First-principles data

Crystal	Symmetry	Case	Method	Remark	Substitution energy E_sub [eV]
C2SiTi	P3m1, No. 156	substitutional aluminum on the silicon site, on 1 of 9 sublattice sites	AM05	doubtful: it includes the strain energy of another functional's geometry	1.27
Ga2InSe2Te	P3m1, No. 156	substitutional sulfur on the tellurium site (site 2 of 2), on 1 of 8 sublattice sites	PBEsol+D3(BJ)	doubtful: it includes the strain energy of another functional's geometry	-0.89